Simulation summary

Calculations on the (110) surface of orthorhombic Sr2Sn2Bi (#65) (8.7 Å film) with HISS yield a work function Φ of 3.40 eV. Calculations on the (110) surface of tetragonal Sc4FeZn3 (#123) (6.8 Å film) with HSE06 yield a calculated band-gap energy of 0.00 eV. With r²SCAN, we obtain for a neutral Ge vacancy (V_Ge) in tetragonal MoGeO4 (#109) (24-atom cell) an average outward displacement of the defect's nearest neighbors of 0.206 Å and a maximum host-atom displacement of 0.320 Å. Calculations on Mo substituting for Sb in Hf4C2SbTe (P-6m2) (1 in 4) with PBEsol yield a near-Fermi-level density of states (DOS, window half-width ≈ 0.4 eV) of 0.357 states/eV per atom. Calculations on the (001) surface of orthorhombic WMo2Si6 (#69) (20.3 Å film) with HSE06 yield a calculated band-gap energy of 0.00 eV. Calculations on P substituting for C (site 4 of 6) in Nb2W3MoC6 (Pmm2) (8.33% P) with PBEsol+DMFT yield a highest long-lived on-site d-electron moment in the paramagnetic (PM) phase of 0.091 μB and a largest equal-time local magnetic moment of any d shell of 1.713 μB. Calculations on the (101) surface of tetragonal La5YAg4 (#123) (11.0 Å film) with HSE06 yield a work function Φ of 3.28 eV. With r²SCAN, we obtain for triclinic Co2Ni2PdPt5Cu6 (#1) a ρ of 13.65 g/cm^3, a nearest-neighbor distance averaged over all atoms of 2.524 Å, a lattice constant a of 4.594 Å, a length of lattice vector b of 5.384 Å, a unit cell dimension c of 9.130 Å and a Ni–neighbour distance averaged over the 12 closest atoms of 2.619 Å.